Computed values

α-cristobalite SiO2(101) with 4.9 single silanols per nm², band of the O-H stretch of weakly hydrogen-bonded OH bonded to Si (one mode per cell) at the reacting site after the step O-Hf(OMe)3* + H2S → O-Hf(OMe)2(SH)* + MeOH (earlier: Hf(OMe)4 monomer binds at O-H and loses OMe as MeOH), 1.6 nm² cell by r2SCAN+rVV10 (remark: such values missed their lab check in r2SCAN+rVV10; the product may have lower forms) → harmonic normal-mode frequency 3645 1/cm, harmonic wavenumber after deuteration (H → D) 2656 1/cm
In substituting for P near the interface between Al₂O₃ and In-terminated InP(001), 1.1 Å into the InP from interface 2, the lower cation-terminated (001) face of InP against Al2O3, at a site bonded to 4 In by r2SCAN (remark: one site in one model; a metastable level in HSE06; includes a wider rearrangement of the stack; the same calculation in HSE06 missed its lab check) → +4/+3 CTL relative to the InP VBM 0.21 eV, +2/+1 CTL relative to the InP VBM 0.71 eV, +1/0 CTL relative to the InP VBM 0.56 eV
splitting of an AlI adsorbate into aluminum and iodine adatoms on the NiAl(100) face terminated by its aluminum layer by rev-vdW-DF2 → d_TS(Al-I), breaking bond 3.13 Å, absolute value of the transition-state imaginary frequency, frozen slab 34 1/cm, Q_ads^TS (Bader, net) -0.58 e, change in forward activation energy on including zero-point energy -0.01 eV
TiN(001)/m-HfO₂(010)/TiN(001) stack with 7.5 extra O atoms per nm², added O atom (bonded to 6 Ti at 2.15 to 2.48 Å; 4.4 Å into the electrode from the electrode's outer plane) at O on N's site (4.4 Å into the electrode from the electrode's outer plane) in a stack by r2SCAN ΔSCF (remark: atoms' shifts narrowly missed their lab check; one small model of the interface) → O 1s core-electron binding energy (CEBE) from the Fermi level, with one-line calibration to experiment 530.84 eV
N1 Ta2 [No. 162], dissolved Hf, element-rich limits at μ_i = μ_i(pure element) or where a vacancy formation energy reaches zero, other compounds neglected by PBEsol on r2SCAN geometries (remark: the same calculation in r2SCAN missed its lab check) → equilibrium E_a for Ta-vacancy-assisted diffusion from the ground-state site, Ta-rich 6.44 eV, Q (V_Ta mechanism, equilibrium, N-rich, from the most stable site) 4.85 eV
Hf1 O4 Zr1 [No. 7], Fe substituting for Hf, spin-polarized, total moment 6 μB at charge state 0 and 5 μB at charge state -1 by DD-r2SCAN (remark: the same atoms are lower as another defect; the spin is unsure; such values missed their lab check) → PL band width W(0 K) for electron capture by the 0 state 0.56 eV
diamond-cubic Ge [No. 227], Co interstitial, at the experimental lattice, charge +1, S = 1, approximate Td symmetry by DD-PBE0 on HSE06 geometries → sum of Co atomic spin populations 1.70 electrons, sum of Ge atomic spin populations 0.30 electrons
Co at the coincidence interface of Rh(111) with TiN(001), one solute atom per 1.00 nm², matched at 16:11 surface cells, rotated by 4.3°, TiN strained by 2.4% and -0.8% by r2SCAN (remark: this method missed its lab check; an idealized interface, with no sites tried inside the TiN; the host has moments that may be an artifact) → effect of solute on work of separation, per solute atom, Rice-Wang (positive = cohesion-enhancing, negative = embrittling), Rh-side fracture surface carrying the solute -0.10 eV, ΔW_sep (solute on the Rh fracture surface) -0.02 J m-2
amorphous Ga-Zn oxide (Ga:Zn = 5:1), O atom (neighbours Ga at 1.82 Å (which has 4 O), Ga at 1.86 Å (3 O), Zn at 1.95 Å (3 O); 2.93 Å from the defect) at an O vacancy (charge 0; the missing O was bonded to 3 Ga; nearest metals Ga at 1.4 Å, Ga at 1.6 Å, Ga at 2.6 Å, Ga at 3.3 Å and Ga at 3.3 Å) by LAK with a full core hole on r2SCAN geometries (remark: such values missed their lab check; a learned potential made the glass; includes a lasting rearrangement of the glass) → oxygen K-edge absorption threshold shift ΔE relative to the same atom in the absence of the defect -0.27 eV, shift in the center of gravity of the O K-edge absorption relative to the same atom without the defect 0.23 eV
β-Si₃N₄ [No. 176], complex of Ge substituting for Si and C substituting for Si, charge -1, spin 1/2, about C1 symmetry, nucleus: C with 3 N at 1.43 to 1.45 Å, part of the defect and with the most spin by r2SCAN on HSE06 geometries → spin density integrated over the atom's Voronoi cell 0.622 electrons
zircon-type HfSiO₄, complex of the O vacancy and F substituting for O, net charge -1 e by r2SCAN (remark: such values missed their lab check) → O 1s binding-energy shift from the defect-free crystal in the initial-state approximation (average of 2 atoms 3.9 Å from the defect center) -0.20 eV, initial-state O 1s core-level binding energy shift relative to the pristine crystal for an atom 4.0 Å from the defect center -0.20 eV, initial-state Si 2p core-level binding energy shift relative to the pristine crystal for an atom 4.0 Å from the defect center -0.57 eV, O 1s binding-energy shift from the defect-free crystal in the initial-state approximation (average of 2 atoms 4.2 Å from the defect center) -0.69 eV, initial-state O 1s core-level binding energy shift relative to the pristine crystal for an atom 4.4 Å from the defect center -0.50 eV, initial-state O 1s core-level binding energy shift relative to the pristine crystal for an atom 5.8 Å from the defect center -0.86 eV
As1 Ga1 [No. 216], Cr on Ga's site at the As core of the Lomer edge dislocation, Burgers vector 1/2⟨110⟩, line along ⟨110⟩, glide plane (001), core structure: 5/7 ring, one defect per 16.0 Å of line by HSE06 on r2SCAN geometries (remark: the same calculation in r2SCAN missed its lab check in Si; may be much too strong, as the cell's other dislocations add to the shear; includes the potential of a charged line, which depends on the cell; the crystal between the cell's cores is strongly sheared) → defect–dislocation binding energy for q = -1, positive for attraction 1.26 eV
alpha-quartz GeO₂, complex of Y substituting for Ge and Si substituting for Ge, charge 0, spin 1/2, about C1 symmetry, nucleus: Y with 6 O at 2.04 to 3.06 Å, part of the defect, 2.48 Å from the atom with the most spin by HSE06 (remark: a lower, rearranged state exists; the isotropic part lacks core polarization) → ⁸⁹Y isotropic hyperfine coupling constant 4.88 MHz, A_dip(⁸⁹Y) (A∥ = A_iso + 2A_dip) 0.06 MHz
TS-4 in the aqueous OH⁻ etching of silicon nitride, modelled as Si-N bond cleavage in the SiF₃-NHSiH₃ cluster, 6 further explicit waters, etchant at 1 mol/L, associative path; at this point: Si-N breaks by B3LYP-D4/C-PCM → Si–N_LG distance (LG: leaving group) 2.926 Å, imaginary frequency (absolute value) 62 1/cm
SiO₂-capped Si₀.₇₅Ge₀.₂₅(110) pseudomorphically strained to silicon, O atom (bonded to 2 Si at 1.62 to 1.64 Å with an angle of 127°; 2.3 Å from the defect's centre; 2.3 Å into the amorphous SiO2 from the interface) at an O vacancy (charge 0; 0.6 Å into the amorphous SiO2 from the interface) in a stack by HSE06 (remark: one small model of the interface) → IAO-derived net atomic charge q(O) in the ground state -0.90 e
amorphous In-Ga-Zn-O (In:Ga:Zn = 1:3:2), Zn atom (bonded to 4 O; to 5 O without the defect; 2.27 Å from the defect) at an O vacancy (charge 0; the missing O was bonded to 2 Ga and 2 Zn; nearest metals Zn at 1.5 Å, Ga at 1.5 Å, Zn at 2.3 Å, Ga at 2.3 Å and Ga at 3.5 Å) by LAK on r2SCAN geometries (remark: such values missed their lab check; a learned potential made the glass; the sign means little, as η is near 1) → zinc-67 quadrupolar coupling C_Q -17.2 MHz
NH₃-promoted hydrolytic cleavage of the Si–O bond of Si(NH₂)(OH)₂-OSiH₃ (a cluster representing silicon oxynitride) in water, 3 added explicit waters, c(etchant) = 1 mol/L, along the associative path by ωB97M-V/C-PCM//B3LYP-D4 (remark: this method missed its lab check; probably overstates the barrier, as another protonated group would leave first) → Gibbs free energy of activation ΔG‡ at 25 °C for the greatest climb from the reactants or any previously reached minimum (whether or not on the path) 72.4 kJ mol⁻¹, base-10 logarithm of the per-bond Eyring rate in s⁻¹ at 25 °C and an etchant concentration of 1 mol L⁻¹ 0.1
amorphous In-Ga-Zn-O (In:Ga:Zn = 4:1:1), O atom (bonded to 2 In, 1 Ga and 1 Zn; 3.52 Å from the defect) at an O vacancy (charge 0; the missing O was bonded to 2 In, 1 Ga and 1 Zn; nearest metals Zn at 1.7 Å, Ga at 2.0 Å, In at 2.4 Å, In at 2.6 Å and Ga at 3.2 Å) by HSE06 on r2SCAN geometries (remark: such values missed their lab check; a learned potential made the glass) → ¹⁷O quadrupole coupling C_Q (eQV_zz/h) -2.67 MHz
the aqueous cleavage of the Si-C bond of SiF3-CH2OH (a cluster model of a low-k film, as made or after a plasma) by HF2⁻, 3 further explicit waters, etchant at 1 mol/L, associative path by r2SCAN-D4/SMD//B3LYP-D4 (remark: this method missed its lab check; no saddle was found, so a constrained structure stands in for it; in ωB97M-V/SMD it lies below a neighboring minimum, so is no barrier from that side) → G_rel of the 1st TS (forming Si–F bond, 25 °C, zero at separated reactants) 18.3 kJ mol⁻¹
amorphous In-Ga-Zn-O (In:Ga:Zn = 3:2:1), nearest metal to an H on metal at an O vacancy holding one H (charge +1) by HSE06 ΔSCF on r2SCAN geometries (remark: not checked against measurements; a learned potential made the glass; without the cell's charged background, about 0.2 eV higher per unit of positive charge; some sites include a lasting rearrangement of the glass) → Ga 2p binding energy minus its mean value in the defect-free film (averaged over 13 Ga sites) 0.11 eV, lowest shift in Ga 2p core-electron binding energy (ΔCEBE) among 13 gallium sites, measured from the gallium mean in the defect-free film -0.47 eV, Ga 2p core-level shift (CLS) from the mean Ga 2p BE of the defect-free film, maximum across the 13 sites that are Ga 0.49 eV, Ga 2p XPS binding energy shift from the gallium average of the defect-free film, mean of the 7 sites coordinated to 3 O and 1 H 0.17 eV, Ga 2p XPS binding energy shift from the gallium average of the defect-free film, mean of the 6 sites coordinated to 4 O and 1 H 0.05 eV, In 3d binding energy minus its mean value in the defect-free film (averaged over 10 In sites) 0.08 eV
C1 N4 Si2 [No. 41], Ta interstitial, μ_Ta = -3.38 eV referenced to elemental Ta by r2SCAN with HSE06 band edges (remark: a lower state may be missing; the host itself is unstable; the chemical potentials are unsure; the defect may not keep this charge in a larger cell; an unsure finite-size correction; not checked against measurements) → defect formation energy at the valence band maximum (q = +5) 2.05 eV
Al2 Pt1 [No. 225], fluorite structure, uniaxial tension along [221], all other stress components relaxed by PBEsol (remark: past the first instability in r2SCAN) → true stress in tension at 12.5% strain 12.5 GPa, true stress in tension at 15% strain 13.9 GPa, true stress in tension at 17.5% strain 14.6 GPa, true stress in tension at 20% strain 15.1 GPa, true stress in tension at 22.5% strain 16.6 GPa, true stress in tension at 25% strain 18.0 GPa
(0001)-oriented wurtzite Al₀.₆₇Sc₀.₃₃N between shorted (111)-oriented platinum electrodes, 8 cation planes thick, ordered alloy with zigzag chains of the rarer cation, fcc Pt strained to fit the film, abrupt single-domain model, polarized from bottom to top, with one added H atom in the layer of cation plane 2 from the bottom, one per 55 Å², neutral cell, planes counted from the interface that the polarization points away from by r2SCAN+rVV10 (remark: not checked against measurements) → local cation–anion polar displacement normal to the interface at cation plane 7 0.53 Å, local cation–anion polar displacement normal to the interface at cation plane 8 0.58 Å
clean Mo(110) surface, band of the bend of CH bonded to two C and Mo (the 3rd highest in wavenumber of 3 such; 2 modes per cell) at the reacting site after the step C5H5* → C5H4* + H* (earlier: Cp is adsorbed alone), 1.1 nm² supercell by PBEsol (remark: not checked against measurements; the product may have lower forms) → absolute IR intensity A per cell (E-field perpendicular to the surface) 17 km/mol